[HSE06] Be8GeSi7As4P12 in #1: E_form = -0.40 eV atom⁻¹
[r2SCAN] (112)-oriented BaCaSn surface in #62: E_surf = 0.65 J/m²
[r²SCAN+U+rVV10] LaNi4Sb3O12 in #1: maximum local magnetic moment = 1.68 Bohr magnetons, μ_0M = 0.00 T, energy gain of the FM state over the most stable alternative spin configuration = -37 meV per magnetic atom
[HSE06] MgB2O4 in Pbcn: net spin moment = 0.00 μB per atom